r2SCAN+rVV10 predicts that Ca2IrZn (space group R3m) has a maximum ρλ over the transport axes of 18.1 ×10⁻¹⁶ Ω m².
r2SCAN predicts that Y3PdGa12 (space group P4/mmm) has a maximum ρλ over the transport axes of 24.2 ×10⁻¹⁶ Ω m².